ωB97M-V/SMD//B3LYP-D4 gives the reaction GeH(GeH3)(OH)-GeH3 + NH2O⁻ (Ge-Ge cleavage, aqueous, Ge cluster model) (3 added explicit waters, c(etchant) = 1 mol/L, along the associative path) (remark: this method missed its lab check; the vibrations don't confirm a saddle) a ΔG_TS2 (Ge-Ge breaking, T = 25 °C, relative to the free reactants) of 60.4 kJ mol⁻¹. PBE0-D3(BJ)/SMD//B3LYP-D4 gives acid hydrolysis of the Si–N bond in the silicon nitride cluster model Si(NH2)3-NH2 by H3O⁺ in aqueous solution (4 added explicit waters, c(etchant) = 1 mol/L, along the associative path) (remark: this method missed its lab check; in ωB97M-V/SMD it lies below a neighboring minimum, so is no barrier from that side) a G_rel of the 2nd TS (H transfer, 25 °C, reference: reactants at infinite separation) of -31.0 kJ mol⁻¹ and a relative free energy of TS3 (2 H transfers, 25 °C, isolated reactants = 0) of -27.8 kJ mol⁻¹.